Simulation summary

We ran HSE06 (partly with r2SCAN force constants) + T-matrix on a Ga-on-C substitution in 3C-silicon carbide (space group F-43m) (charge state +2, 3 unpaired electrons) (remark: not checked against measurements; the defect's scattering is probably a little low; a weak resonance can come from the cell's size; leaves out scattering by the defect's spin or reorientation; from a small supercell, whose images affect the defect strongly) and found that its resonant phonon-scattering frequency is 4.1 THz.